First-principles data

- CuCd₂GaS₄ [Cm], neutral vacancy on the copper sublattice, 32 atoms/cell: GGA-PBEsol calculated largest spacing between adjacent energy levels near the Fermi level 0.397 eV, calculated E_LUMO − E_HOMO 0.000 eV
- Ag₂SnTe₃ [Fdd2], zinc-for-silver substitution (site 1 of 3), substituted fraction x = 1/8: GGA-PBEsol calculated largest spacing between adjacent energy levels near the Fermi level 0.435 eV, calculated E_LUMO − E_HOMO 0.000 eV [measured: undoped Ag2SnTe3 (phase not stated): band gap 0.08 eV (electrical)]
- Y₃ScO₆ [R-3], manganese-for-yttrium substitution, 16.7% Mn-doped: DSH calculated largest spacing between adjacent energy levels near the Fermi level 5.332 eV, calculated E_LUMO − E_HOMO 5.332 eV, net spin magnetisation per cell 4 μB, maximum site-projected spin moment 3.655 μB
- InAl2As3 [Cmc21], neutral Al-on-As antisite (next to 2 Al and 2 In), 36-atom cell: r2SCAN+D3(BJ)-ATM calculated largest spacing between adjacent energy levels near the Fermi level 0.938 eV, calculated E_LUMO − E_HOMO 0.000 eV
- KNa₂Cu₃P₂ [R-3m]: HSE06 hybrid DFT calculated largest spacing between adjacent energy levels near the Fermi level 1.352 eV, calculated E_LUMO − E_HOMO 1.352 eV
- Ga₇P₃As₃Sb [Imm2], sulfur-for-arsenic substitution (site 2 of 3), substituted fraction x = 1/6: GGA-PBEsol calculated largest spacing between adjacent energy levels near the Fermi level 0.353 eV, calculated E_LUMO − E_HOMO 0.000 eV
- SnAl₄O₇ [Pmn2₁], gold-for-tin substitution, substituted fraction x = 1/4: HSE06 hybrid DFT calculated largest spacing between adjacent energy levels near the Fermi level 3.035 eV, calculated E_LUMO − E_HOMO 1.328 eV, net spin magnetisation per cell 1 μB, maximum site-projected spin moment 0.478 μB
- α-quartz GeO2 [P3121], Fe substituting for Ge, 1 in 9: DD-r2SCANH calculated largest spacing between adjacent energy levels near the Fermi level 3.876 eV, calculated E_LUMO − E_HOMO 3.876 eV, net spin magnetisation per cell 4 μB, maximum site-projected spin moment 3.491 μB [measured: undoped GeO2 (hexagonal, quartz type, P3121): band gap 6.6 eV]
- CuPbF6 [P-1], Al substituting for Cu, 1 in 4: r2SCANh (remark: doubtful) calculated largest spacing between adjacent energy levels near the Fermi level 1.106 eV, calculated E_LUMO − E_HOMO 1.106 eV
- P2S5 [C2/c], Cl substituting for S (site 2 of 3), 1 in 40: r2SCAN+D3(BJ) calculated largest spacing between adjacent energy levels near the Fermi level 0.727 eV, calculated E_LUMO − E_HOMO 0.727 eV
- InGa₄P₄As [R3m]: PBE0+SOC calculated largest spacing between adjacent energy levels near the Fermi level 2.399 eV, calculated E_LUMO − E_HOMO 2.399 eV
- Cu2O [Pn-3m], Re substituting for Cu, 1 in 16: HSE06 hybrid DFT calculated largest spacing between adjacent energy levels near the Fermi level 1.161 eV, calculated E_LUMO − E_HOMO 1.161 eV [measured: undoped Cu2O (cuprite, Pn-3m): band gap 2.1 eV]